Simulation summary

PBE+D3(BJ) run on Sn5MgO6 (Cm) finished: E_form = -1.52 eV per atom
r2SCAN+rVV10 run on MoW3S4Te4 (Pm) (remark: doubtful: it includes the strain energy of another functional's geometry) finished: E_form = -0.42 eV per atom
PBE run on Bi2Sn2Pb4O13 (Imm2) (remark: doubtful: it includes the strain energy of another functional's geometry) finished: E_form = -1.16 eV per atom
vdW-DF-cx run on NbSSe (P-3m1) finished: E_form = -1.15 eV per atom
PBEsol run on spinel Co2CuSe4 (remark: doubtful: it includes the strain energy of another functional's geometry) finished: E_form = -0.35 eV per atom
r2SCAN+rVV10 run on AsVO4 (Cmcm) (remark: doubtful: it includes the strain energy of another functional's geometry) finished: E_form = -1.95 eV per atom
PBE run on Al3PAsSb (Cm) finished: E_form = -0.37 eV per atom
LDA run on ReSSe (R3m) (remark: doubtful: it includes the strain energy of another functional's geometry) finished: E_form = -0.29 eV per atom